First-principles data

compound & symmetry & method & remark & E$_{mix}$ (ref. Cu$_{2}$SiS$_{2}$Se and Cu$_{2}$SiS$_{2}$Te, both Imm2) [meV per atom] \\
\hline
Cu4Si2S4TeSe & Cm & SCAN & doubtful: it includes the strain energy of another functional's geometry & 2.454 \\